Computed values

DFT-LDA predicts that a free-standing 2D crystal of CrSCl (chromium sulfide chloride) (bilayer, 180° twist, Cl on top of Cl) (remark: doubtful) has a CBM depth below vacuum of 5.66 eV.
HSE gives a sheet of PbAt2 (two layers, turned 180°, At over a deeper At) a CBM depth below vacuum of 3.77 eV.